First-principles data

Crystal	Space group	System	Functional	Remark	Result
RbAuBr3	C2/m, No. 12	electron carriers	r²SCAN + SOC	The undoped crystal's own electrons and holes change the coefficient by 10 μV/K or more up to 10¹⁹ per cm³ at 600 K and up to 10¹⁹ at 900 K, and the second set's often at heavier doping and lower temperature too. Those values hang on the gap, and on giving electrons and holes the same relaxation time. r2SCAN usually makes a gap too narrow. HSE06 gives these bands a gap of 0.76 eV	highest power factor normalised by the relaxation time at 300 K 11 ×10¹⁰ W/(m K² s); highest power factor normalised by the relaxation time at 600 K 19 ×10¹⁰ W/(m K² s); highest power factor normalised by the relaxation time at 900 K 26 ×10¹⁰ W/(m K² s)
LaCrSbO6	Cc, No. 9	-	r²SCAN+U	without LO-TO splitting	highest optical phonon frequency at Γ 727 1/cm
paratellurite (tellurium dioxide)	-	-	r2SCAN meta-GGA	-	fixed-lattice el-ph contribution to dE_g/dT at 300 K -0.80 meV/K; electron-phonon zero-point renormalization of the band gap (fixed lattice) -413 meV; constant-volume vibrational band-gap renormalisation at 300 K -562 meV
ZrTaN	P4/nmm, No. 129	-	PBEsol + SOC	-	resistivity at 300 K with current parallel to a 19 μΩ-cm; c-axis resistivity at 300 K 31 μΩ-cm